With r2SCAN meta-GGA, we obtain for rhombohedral Ca$_2$ZrSnO$_6$ (R3) an average on-site harmonic force constant for calcium of 125 N/m, an average on-site harmonic force constant for zirconium of 374 N/m, an average on-site harmonic force constant for tin of 427 N/m and an average on-site harmonic force constant for oxygen of 187 N/m.
With r2SCAN meta-GGA, we obtain for CaBi2PdO6 (R3) an average on-site harmonic force constant for calcium of 174 N/m, an average on-site harmonic force constant for bismuth of 152 N/m, an average on-site harmonic force constant for palladium of 575 N/m and an average on-site harmonic force constant for oxygen of 157 N/m.
With r2SCAN meta-GGA, we obtain for CaZrS3 (Pnma) an average on-site harmonic force constant for calcium of 80 N/m, an average on-site harmonic force constant for zirconium of 169 N/m and an average on-site harmonic force constant for sulfur of 117 N/m.
With r2SCAN meta-GGA, we obtain for Cu2Sb-type MnFeAs an average on-site harmonic force constant for manganese of 87 N/m, an average on-site harmonic force constant for iron of 126 N/m and an average on-site harmonic force constant for arsenic of 155 N/m.